Calculated properties

- TiWS2Se2 (P-3m1): optB88-vdW electronic density of states near the Fermi level (within about 0.4 eV) 0.287 states/eV per atom